{"compound": "wurtzite AlN", "space_group": "P63mc", "system": "Cr on Al's site, charge -2, spin 5/2, about C3v symmetry, nucleus: N with 3 Al at 1.82 Å and 1 Cr at 2.13 Å, 2.13 Å from the atom with the most spin", "method": "PBEsol on HSE06 geometries", "isotropic ¹⁴N hyperfine coupling a [MHz]": -1.27, "axial ¹⁴N hyperfine coupling b (A∥ = a + 2b) [MHz]": -0.19, "quadrupole coupling eQVzz/h of ¹⁴N [MHz]": 0.21, "net spin on the atom (in its Voronoi cell) [electrons]": 0.080}
{"compound": "wurtzite GaN", "space_group": "P63mc", "system": "Cd on Ga's site next to interstitial Ga, charge +1, spin 1/2, about Cs symmetry, nucleus: N with 4 Ga at 1.94 to 1.97 Å, 2.79 Å from the atom with the most spin", "method": "PBEsol on HSE06 geometries", "remark": "this charge is never the stable one", "isotropic ¹⁴N hyperfine coupling a [MHz]": 26.1, "axial ¹⁴N hyperfine coupling b (A∥ = a + 2b) [MHz]": 2.52, "quadrupole coupling eQVzz/h of ¹⁴N [MHz]": 0.58, "net spin on the atom (in its Voronoi cell) [electrons]": 0.059}
{"compound": "BN", "space_group": "#216", "system": "defect pair of the B vacancy and the H interstitial (V_B–H_i), charge 0, spin 1, about C3v symmetry, nucleus: N with 3 B at 1.51 to 1.53 Å, with the most spin, mean of 3 alike", "method": "DD-PBE0 on HSE06 geometries", "isotropic ¹⁴N hyperfine coupling a [MHz]": 20.9, "axial ¹⁴N hyperfine coupling b (A∥ = a + 2b) [MHz]": 14.0, "quadrupole coupling eQVzz/h of ¹⁴N [MHz]": 1.73, "net spin on the atom (in its Voronoi cell) [electrons]": 0.512}
{"compound": "β-Si3N4", "space_group": "#176", "system": "substitutional Bi on the Si site (Bi_Si), charge -2, spin 1/2, about Cs symmetry, nucleus: N with 2 Si at 1.67 Å and 1 Bi at 2.17 Å, 2.17 Å from the atom with the most spin", "method": "HSE06", "isotropic ¹⁴N hyperfine coupling a [MHz]": -1.30, "axial ¹⁴N hyperfine coupling b (A∥ = a + 2b) [MHz]": 1.19, "quadrupole coupling eQVzz/h of ¹⁴N [MHz]": -1.51, "field-gradient asymmetry η": 0.00, "net spin on the atom (in its Voronoi cell) [electrons]": 0.015}